Calculated properties

Formula & System & Theory & Remark & lg(r$_{net}$ / s⁻¹) per site, competing pathways excluded, T = 150 °C & lg(r$_{net}$ / s⁻¹) per site, competing pathways excluded, T = 250 °C & lg(r$_{net}$ / s⁻¹) per site, competing pathways excluded, T = 350 °C & lg(r$_{net}$ / s⁻¹) per site, competing pathways excluded, T = 450 °C \\
\hline
amorphous SiO2 with 4.1 OH per nm² & reaction OH* + MeSO3H → O3SMe* + H2O (MeSO3H = methanesulfonic acid), 1.45 nm² cell, gas at 10 Pa & transition-state theory on optB88-vdW//r2SCAN+rVV10 & r2SCAN+rVV10 missed its lab check on sticking probabilities; one patch of a glass that a learned potential made; the slab has a lower form & 2.6 & 2.6 & 1.7 & 1.1 \\